First-principles data

superlattice of alternating rutile TiO<sub>2</sub> and HfO<sub>2</sub> layers in the (100) orientation, Pc phase at zero stress, repeating sequence of 2 and 2 cation layers, referred to the undistorted rutile axes by r²SCAN+rVV10 (remark: not checked against measurements; the cell is polar, so this may be a frozen ferroelectric's response; undoped rutile TiO2 comes out much too soft) → P<sub>ion</sub> (formal charges) 19.2 μC/cm²